Calculated properties

Q: What does a calculation of effective masses (r²SCAN on HSE06+D3's structure, without spin-orbit coupling) give for trigonal Cl1 Ga1 Se1 [No. 156]?
A: The minimum eigenvalue of the hole effective-mass tensor is 0.95 m_e, the m_h* along the heaviest direction is 3.31 m_e, the VB1–VB2 splitting at the VBM is 0.00 eV, the smallest splitting between the lowest and next conduction bands near the conduction band minimum is 3.22 eV and the smallest energy separation to the next band among states near the valence band maximum is 0.00 eV.